First-principles data

formula & space group & system & method & surface energy σ [J/m²] \\
\hline
trigonal CaPtAl₄Si₂ & P3̄m1, No. 164 & (0001) surface, alternative termination & DFT-r2SCAN & 1.23 \\